When CuCoBrCl₃ (P1) is calculated with r2SCAN+U+rVV10, the calculated minimum direct energy gap is 0.94 eV.
When KCoTiSe₃ (P2₁/m) is calculated with r2SCAN, the selenium 4p occupation number per atom is 4.8 and the VBM-referenced center of mass of the occupied Se 4p partial DOS is -3.29 eV.
When MgFePd₄Ga₂ (P4/mmm) is calculated with r2SCAN, the magnetization M is 0.0 μB per atom.
We ran r2SCAN+rVV10 on C₁₀H₁₀O₄ (P-1) and found that its E_form is -0.4 eV/atom.
When Nb₅As₃ (Pnma) is calculated with r2SCAN, the reflectivity for light of wavelength 450 nm is 51 %, the reflectivity for light of wavelength 550 nm is 54 %, the reflectivity for light of wavelength 633 nm is 55 % and the reflectivity for light of wavelength 650 nm is 56 %.
When K₂AgNpCl₈ (P2/m) is calculated with r2SCAN+rVV10, the Ag-site μ_spin magnitude (incl. SOC) is 0.36 μ_B, the Np-site μ_spin magnitude (incl. SOC) is 2.65 μ_B and the total spin mag. moment incl. SO coupling is 1.88 μB per formula unit.
We ran r2SCAN on CaCo₂SiAs (I4mm) and found that its g(EF) is 0.48 per eV per atom.
We ran r2SCAN+rVV10 on Cs₂PbZn₂Se₄ (C2/m) and found that its energy above the hull (EAH) is 18 meV atom⁻¹, its atomisation energy per atom is 3.13 eV/atom, its ρ is 5.63 g/cm³ and its formation energy with SOC is -1.008 eV/atom.